{"compound": "Co6 Ge4 Si2 Zr1", "space_group": "P6̄m2", "method": "RPBE", "remark": "doubtful: it includes the strain energy of another functional's geometry", "energy of mixing from ZrCo6Ge6 and ZrCo6Si6 in the P6/mmm structure [meV/atom]": -1.649}